* amorphous InGaZnO4 of low density (5.24 g/cm³), Ga atom (neighbours O at 1.92, 1.94 and 1.96 Å; nearest metal Zn at 3.09 Å; 1.81 Å from the defect) with the most spin in its sphere at an O vacancy holding one H (charge 0; as H on metal; the missing O was bonded to 2 Ga and 1 Zn; nearest metals Ga at 1.8 Å, Ga at 2.0 Å, Zn at 2.3 Å, In at 3.4 Å and In at 3.9 Å): r²SCAN (remark: a learned potential made the glass; it may ionize in a larger cell; this form is never the stable one in HSE06) l = 0 component of the spin population in the atom's PAW augmentation sphere 0.200 electrons, np↑ − np↓ within the atomic PAW sphere 0.110 electrons, d contribution to the atomic spin moment inside the PAW sphere -0.003 electrons
* formation of cyclo[CH2CHCHCHCHCH]* and H* from 1,3-cyclohexadiene adsorbed on Mo(110), chd: 1,3-cyclohexadiene: harmonic transition-state theory on rev-vdW-DF2 (remark: this method missed its lab check on barriers) decadic logarithm of the forward rate coefficient in s⁻¹ at 200 °C 11.7, decadic logarithm of the forward rate coefficient in s⁻¹ at 300 °C 12.0, decadic logarithm of the forward rate coefficient in s⁻¹ at 400 °C 12.2, log10 of the backward rate constant in site⁻¹ s⁻¹ at 300 °C and unit coverages 5.7, log10 of the reaction probability per gas-surface collision at 300 °C 0.0
* 3C-SiC [F-43m], Ge on Si's site, neutral: r²SCAN Ge displacement from the ideal lattice site 0.00 angstrom
* SiH2 adsorbed on the amorphous SiO2 surface carrying 4.1 OH per square nanometre, coverage 0.69 × 10¹⁴ cm⁻², molecular state: RPBE-D3//r²SCAN+rVV10 (remark: the same calculation in r2SCAN+rVV10 missed its lab check; one small patch, and a learned potential made the glass; the surface is metastable, as it has a lower form; at best metastable, as a reacted form is lower in r2SCAN+rVV10) adsorption energy E_ads (negative = exothermic) -1.07 eV